Compound  Symmetry  Case  Method  Remark  Surface energy [J/m²]
NbMoCr2C2  P4mm  (110) surface, 6.5 Å film  MACE-MPA-0 (machine-learned potential)  -  2.07
Zn2SnGeAs4  I-4  (100) face, film thickness 5.7 Å  DFT-PBEsol  -  0.70
Ni2AlP  P21/c  (010) surface, 10.9 Å film  hybrid DFT (HSE06)  doubtful: it includes the strain energy of another functional's geometry  1.60
In5P2As3  C2  (100) face, film thickness 4.7 Å  hybrid DFT (HSE06)  -  0.94
Sr2NiGe2  C2/m  (010) face, film thickness 4.3 Å  SG4  doubtful: it includes the strain energy of another functional's geometry  0.76
LiYS2  I41/amd  (101) surface, 9.7 Å film  DFT (LDA)  doubtful: it includes the strain energy of another functional's geometry  0.61
LiInSi2O6  C2/c  (001) face, film thickness 5.1 Å  r²SCAN+D4  doubtful: it includes the strain energy of another functional's geometry  1.58
BaMg2Si2  I4/mmm  (100) face, film thickness 11.5 Å  DFT-PBEsol  -  0.97